* BiPd2Te2 [P63/mmc]: the bands' velocities (r2SCAN, with PBEsol's spin-orbit correction) Drude plasma frequency from r2SCAN, SOC-corrected where applicable 3.89 eV
* alpha-B2O3 [P3121]: hybrid DFT (HSE06) valence-band N_v*K* at the HSE06 level 3.7, hole mass m_h along the lowest-mass direction with the HSE06 hybrid functional 8.80 m_e, largest eigenvalue of the HSE06 hole effective mass tensor 12.9 m_e, minimum same-k energy spacing between the topmost valence band and the next near the valence band maximum in HSE06 0.00 eV, assured HSE06 complexity factor for holes 3.7, assured m*_DOS,h (HSE06) 17.47 m_e